Simulation summary

Crystal & Symmetry & System & Theory & Remark & Result \\
\hline
the gas-phase dissociative ionization e⁻ + Pt(CO)3(NMe3) → Pt(CO)3 + NMe3⁺ + 2 e⁻ & - & - & ωB97M-V//ωB97X-D3(BJ) & not checked against measurements & thermochemical threshold at 0 K 8.11 eV \\
diffusive transport of titanium along the Σ3[1-10](111) symmetric tilt GB in copper (fcc) & - & - & GGA-PBEsol & the same calculation in r2SCAN missed its lab check & E$_{segr}$ vs the solute in its ground-state site in bulk Cu (<0 = bound) 0.02 eV \\
ZrHfO$_{4}$ & P2$_{1}$ & substitutional Zn impurity at the Hf site, alloy with an ordered atomic arrangement & r2SCAN meta-GGA & - & Bader charge on Zn for defect charge state q = +2 1.39 e \\
AlNb$_{3}$ & Pm-3n & free-standing [100] nanowire (d = 0.42 nm), 4 atoms/cell, cell formula AlNb$_{3}$, 300 K, I ∥ wire axis & PBEsol on rescaled r2SCAN geometries & not checked against measurements; gapped, so only thermal carriers conduct and the value is very unsure & Sharvin conductance 0.0011 G₀; area-specific ballistic conductance G$_{bal}$/A 0.0006 ×10¹⁵ S/m²; area-normalized ballistic conductance relative to bulk 0.0007; σ/σ$_{bulk}$ (same constant τ) 0.0004 \\
amorphous InZnO_x (In/Zn = 1/3) & - & Zn atom (bonded to 4 O at 1.90 to 1.98 Å), undefected host, quenched structure no. 7 & LAK on r2SCAN geometries & such values missed their lab check; a learned potential made the glass & nuclear quadrupole coupling constant C_Q of ⁶⁷Zn -14.8 MHz \\
amorphous GaZnO_x (Ga/Zn = 1/1) & - & Ga atom (neighbours O at 1.82, 1.87, 1.88, 2.08 and 2.28 Å; nearest metal Zn at 2.90 Å; 2.42 Å from the defect) at interstitial H (charge +1; as a hydroxyl; nearest metals Zn at 2.4 Å, Ga at 2.4 Å, Zn at 2.4 Å, Ga at 2.6 Å and Zn at 3.0 Å) & HSE06 on r2SCAN geometries & such values missed their lab check; a learned potential made the glass & NQCC C_Q for Ga-71 26.6 MHz; asymmetry parameter η of the electric field gradient tensor 0.29 \\
fourth transition state (TS4) of H$_{3}$PO$_{4}$ attack on the Si-O bond of the SiO$_{2}$ model cluster SiF$_{3}$-OSiH$_{3}$ in water & - & 2 further explicit waters, etchant at 1 mol/L, associative path; at this point: H transfer & B3LYP-D4/C-PCM & - & Si–O_LG distance (LG: leaving group) 1.920 Å; imag. freq. (abs. value) 397 cm-1 \\
the aqueous cleavage of the Y-O bond of Y(OH)2(H2O)-OY(OH)2(H2O) (a cluster model of Y2O3) by acid hydrolysis with H3O⁺ & - & 3 further explicit waters, etchant at 1 mol/L, hydrolysis & PBE0-D3(BJ)/SMD//B3LYP-D4 & this method missed its lab check; includes the metal's uptake of water; the metal may hold too few waters; forms with a further bridge, which can be much lower, were left out & Gibbs free energy of activation for Y–O bond cleavage at 25 °C relative to the separated reactants -75.3 kJ/mol; relative Gibbs energy of the post-reaction complex (25 °C, separated reactants as zero) -89.9 kJ/mol \\